Simulation summary

1. GdNi<sub>2</sub>Sn<sub>2</sub> [P4/nmm], (102)-oriented surface, slab: large: RPBE E<sub>ads</sub>(O) from RPBE -1.778 eV
2. Ta<sub>4</sub>MoC<sub>4</sub> [I4/m], (001)-oriented surface: RPBE E<sub>ads</sub>(O) from RPBE -0.87 eV, E<sub>ads</sub>(C) from RPBE 0.71 eV, DFT-RPBE ΔΔE_ads(C − O) 1.59 eV
3. Ni3Ir [Pnma], (010) surface: RPBE E<sub>ads</sub>(O) from RPBE 0.138 eV
4. zincochromite (zinc chromite), (100)-oriented surface: RPBE E<sub>ads</sub>(O) from RPBE 0.52 eV, E<sub>ads</sub>(Cl) from RPBE -1.44 eV, DFT-RPBE ΔΔE_ads(O − Cl) 1.96 eV
5. 1T-PtSe2 [P-3m1], (0001) surface: RPBE E<sub>ads</sub>(O) from RPBE 2.45 eV, RPBE-calculated adsorption energy E<sub>ads</sub> for OH 1.99 eV, E<sub>ads</sub>(O) − E<sub>ads</sub>(OH) (RPBE) 0.46 eV
6. ZrNb<sub>2</sub>C<sub>3</sub> [P-3m1], (01-12)-oriented surface: RPBE E<sub>ads</sub>(O) from RPBE 0.05 eV
7. Fe<sub>3</sub>Ga<sub>2</sub> [R-3m], (0001)-oriented surface: RPBE E<sub>ads</sub>(O) from RPBE -0.11 eV, E<sub>ads</sub>(C) from RPBE 2.22 eV, DFT-RPBE ΔΔE_ads(C − O) 2.323 eV
8. platinum(II) sulfide [P4<sub>2</sub>/m], (121)-oriented surface: RPBE E<sub>ads</sub>(O) from RPBE 1.57 eV, RPBE-calculated adsorption energy E<sub>ads</sub> for CO -1.50 eV, E<sub>ads</sub>(O) − E<sub>ads</sub>(CO) (RPBE) 3.07 eV
9. NbPdB [Cmcm], (010)-oriented surface: RPBE E<sub>ads</sub>(O) from RPBE 0.074 eV
10. ScFe<sub>6</sub>Sn<sub>6</sub> [P6/mmm], (0001)-oriented surface: RPBE E<sub>ads</sub>(O) from RPBE 0.26 eV, RPBE-calculated adsorption energy E<sub>ads</sub> for CO -0.82 eV, E<sub>ads</sub>(O) − E<sub>ads</sub>(CO) (RPBE) 1.08 eV
11. Cu2SeCl [I-42d], (101) surface: RPBE (remark: relaxed again to a c axis 10% longer than its try's) E<sub>ads</sub>(O) from RPBE 2.01 eV, RPBE-calculated adsorption energy E<sub>ads</sub> for CO -0.53 eV, E<sub>ads</sub>(O) − E<sub>ads</sub>(CO) (RPBE) 2.54 eV
12. Pd6AgHg5 [P2/m], (001) surface: RPBE (remark: relaxed again to a volume 9% larger than its try's) E<sub>ads</sub>(O) from RPBE 2.17 eV, RPBE-calculated adsorption energy E<sub>ads</sub> for CO -0.82 eV, E<sub>ads</sub>(O) − E<sub>ads</sub>(CO) (RPBE) 2.988 eV